* Sn4Au [I41/a, #88]: r²SCAN L* 90, a* coordinate in CIELAB color space 1, b* (CIELAB color) 1, chroma C* 1
* SnBi3 [Pmm2]: r²SCAN+rVV10 L* 93, a* coordinate in CIELAB color space 0.00, b* (CIELAB color) 0.00, chroma C* 0.00
* Hf3Au2Al [Fd-3m]: r²SCAN L* 79, a* coordinate in CIELAB color space 1, b* (CIELAB color) 5, chroma C* 5
* RhY2Ge3 [Pmm2, #25]: r²SCAN L* 77, a* coordinate in CIELAB color space -1, b* (CIELAB color) 5, chroma C* 6